Computed values

- Al₃As₄In (P-43m, #215), Ir_Al, chemically ordered alloy: r²SCAN with HSE06 band edges lowest stable defect charge state -2 e